DFT results

We ran r2SCAN+rVV10 on the band of the O-H stretch of OH bonded to three Mg (2 modes per cell) at the reacting site after the step O-H* + Hf(NMe2)4 → O-Hf(NMe2)3* + HNMe2 on hydroxylated MgO(111), with 13.1 bridging OH per nm² (0.9 nm² cell) (remark: the product may have lower forms) and found that its mean length of the stretching bonds is 0.957 Å and its Cartesian force constant between the bond's two atoms (along the bond) is 51.5 eV/Å².
We ran r2SCAN with HSE06 band edges on the As_{i} defect in inverse spinel Zn2SnO4 (P4_122) (remark: a lower state may be missing; the guest may have taken a host atom's site) and found that its highest stable charge is 5 e.
When a near-interfacial Ge_i defect in a heterostructure of HfO2/SiO2 on Si0.75Ge0.25(001) epitaxially strained to Si (0.3 Å into the Si0.75Ge0.25 from interface 4, the lower (001) face of Si0.75Ge0.25 against SiO2, bonded to 3 Ge + 2 Si at charge +2, bonded to 1 Ge + 1 H + 1 Si at charge -1) is calculated with HISS (remark: one site in one model; one charge is only metastable; the defect moves or rebonds away from this site; the same calculation in HSE06 missed its lab check), the transition level above valence band of Si0.75Ge0.25 (+2/0) is -0.21 eV, the transition level above valence band of Si0.75Ge0.25 (+1/0) is -0.42 eV and the transition level above valence band of Si0.75Ge0.25 (0/-1) is 1.83 eV.
When an In atom (neighbours O at 2.14, 2.14, 2.15, 2.17, 2.21 and 2.44 Å; nearest metal Ga at 3.18 Å; 2.62 Å from the defect) at interstitial H (charge +1; as a hydroxyl; nearest metals In at 2.5 Å, In at 2.6 Å, In at 2.8 Å, Ga at 2.8 Å and In at 3.1 Å) in amorphous In-Ga-O with In:Ga = 2:1 is calculated with r²SCAN (remark: not checked against measurements; a learned potential made the glass; without the cell's charged background, about 0.2 eV higher per unit of positive charge; with the core hole its sign may differ), the initial-state In 1s binding-energy shift (relative to its element's mean in the defect-free film) is 0.02 eV and the initial-state In 1s binding-energy shift (relative to the same atom without the defect) is 0.30 eV.
When a surface Pd atom (bonded to 9 Pd, and to Mg of the adsorbate; level with the adsorbate-free surface's top heavy atom; one of 3 alike) beside reacted MgCp2 (split into C5H5Mg (on Pd) and C5H5 (on Pd)) on bare Pd(111) surface (θ = 0.95 nm⁻²) is calculated with r2SCAN ΔSCF on r2SCAN+rVV10 geometries (remark: its lab check passed, but had no case like this; other products may be lower), the core-level Pd 3d5/2 binding energy (from the Fermi level, calibrated to one measured line) is 335.14 eV, the core-level Pd 3d5/2 binding-energy shift (relative to the substrate's own line) is 0.06 eV, the initial-state part of the Pd 3d5/2 shift (relative to the substrate's own line) is -0.27 eV and the final-state (screening) part of the Pd 3d5/2 shift (relative to the substrate's own line) is 0.33 eV.
We ran r2SCAN with half a core hole on an O atom (of a hydroxyl; neighbours Ga at 2.03 Å (which has 5 O), In at 2.08 Å (4 O); H at 0.981 Å; 0.98 Å from the defect) at interstitial H (charge +1; as a hydroxyl; nearest metals Ga at 2.4 Å, In at 2.7 Å, Ga at 2.8 Å, Zn at 2.9 Å and In at 3.5 Å) in low-density a-InGaZnO4 model with ρ = 5.53 g·cm⁻³ (1 eV smearing, energy calibration from the experimental ZnO peak position) (remark: not checked against measurements; a learned potential made the glass) and found that its peak cross-section of the O K-edge absorption (1st of 3 peaks) is 1.03 Mb, its peak cross-section of the O K-edge absorption (2nd of 3 peaks) is 1.33 Mb and its peak cross-section of the O K-edge absorption (3rd of 3 peaks) is 0.55 Mb.
We ran LAK on r2SCAN geometries on an In atom (with a share of the trapped electrons; neighbours O at 2.14, 2.18, 2.21 and 2.33 Å; nearest metal In at 2.94 Å; 1.91 Å from the defect) at an O vacancy (charge 0; the missing O was bonded to 2 In and 1 Zn; nearest metals In at 1.5 Å, In at 1.9 Å, Zn at 2.1 Å, Zn at 3.6 Å and In at 3.6 Å) in amorphous In-Zn-O with In:Zn = 2:1 (remark: such values missed their lab check, which had only other elements; a learned potential made the glass; includes a lasting rearrangement of the glass) and found that its quadrupole coupling C_Q of ¹¹⁵In is -280 MHz and its field-gradient asymmetry η is 0.18.
When the reaction Si-H* + Sb(NMe2)3 → Si-Sb(NMe2)2* + HNMe2 (ligand exchange on a hydrogen-ended surface) on H-passivated Si(100)-(2×1), each dimer atom bonded to one H (surface supercell of 1.18 nm²) is calculated with rev-vdW-DF2//r2SCAN+rVV10 (remark: not checked against measurements; includes a rearrangement after desorption), the desorption energy of the gaseous product is -0.11 eV.